When La2Rh3Ga5 [Ibam] is calculated with r2SCAN, the imaginary part of the interband dielectric function at 0.5 eV is 66, the imaginary part of the interband dielectric function at 0.75 eV is 45, the imaginary part of the interband dielectric function at 1 eV is 38, the imaginary part of the interband dielectric function at 1.25 eV is 27, the imaginary part of the interband dielectric function at 1.5 eV is 23 and the imaginary part of the interband dielectric function at 2 eV is 16.
When Mg6Bi2PN [Fm-3m] is calculated with r2SCAN, the valence-band separation E_v1 − E_v2 is 0.00 eV.
When ScZr6Zn2 [C2/m] is calculated with r2SCAN, the ε_1 at 633 nm is -2.4 and the imaginary relative permittivity (2nk) at 633 nm is 24.
We ran r2SCAN on Sc4PdZnGa2 [R-3m] and found that its G is 47.0 GPa, its elastic modulus (E) is 121 GPa, its Poisson's ratio ν is 0.28, its crystal density is 5.52 g/cm3, its bulk modulus of elasticity is 93.1 GPa and its universal elastic anisotropy index is 0.88.